formula  space group  system  method  lowest optical phonon frequency at Γ (imaginary shown as negative) [cm^-1]
orthorhombic B3AlSb3As  Amm2, no. 38  pressure: 1.5 GPa  HSE06  80.21